Computed values

| formula | symmetry | method | remark | result |
|---|---|---|---|---|
| ordered Ba$_{0.25}$Sr$_{0.75}$CoO$_{3}$ | P1, no. 1 | r2SCAN+U | - | critical temperature for antiferromagnetic order 8.6 K; mean-field ordering temperature 19 K; paramagnetic Curie–Weiss temperature -11 K; magnon bandwidth 14 meV; maximum magnon propagation speed 3.5 km/s |
| Hf$_{2}$ZrMo | P4/mmm, no. 123 | DFT (r2SCAN) | - | formation energy from the elements 0.0 eV atom⁻¹ |
| YPdAu2 | Pmmn | DFT (r2SCAN) | metallic, and in good metals electrons carry most of the heat | Pugh ratio (K/G) 3.07; longitudinal sound velocity 3.73 km/s; transverse acoustic velocity 1.78 km/s; mean sound velocity v$_{m}$ 2.00 km/s; Debye characteristic temperature 224 K; κ$_{ph}$,min 0.57 W/m-K |
| ScCoNi$_{2}$C | P4/mmm, no. 123 | DFT (r2SCAN) | - | Im ε$_{inter}$ at ħω = 3 eV 12; Im ε$_{inter}$ at ħω = 5 eV 9.4 |
| RbHg$_{2}$O$_{2}$ | P$\bar{1}$, no. 2 | DFT (r2SCAN) | - | r2SCAN E$_{g}$ w/o SOC 1.82 eV |
| MgCu2Zn9 | P6/mmm | DFT (r2SCAN) | - | Im ε$_{inter}$ at ħω = 3 eV 12; Im ε$_{inter}$ at ħω = 5 eV 3.0 |
| Tb$_{4}$ZrAl$_{15}$ | R$\bar{3}$m, no. 166 | DFT (r2SCAN) | metallic, and in good metals electrons carry most of the heat | electronic contribution to the thermal conductivity at room temperature (Wiedemann–Franz law) 33 W/m-K; Pugh ratio (K/G) 1.28; longitudinal sound velocity 5.93 km/s; transverse acoustic velocity 3.67 km/s; mean sound velocity v$_{m}$ 4.04 km/s; Debye characteristic temperature 453 K; κ$_{ph}$,min 1.0 W/m-K |
| Hf2Co2Sn | Cmmm | DFT (r2SCAN) | metallic, and in good metals electrons carry most of the heat | Pugh ratio (K/G) 1.88; longitudinal sound velocity 4.23 km/s; transverse acoustic velocity 2.36 km/s; mean sound velocity v$_{m}$ 2.62 km/s; Debye characteristic temperature 302 K; κ$_{ph}$,min 0.74 W/m-K |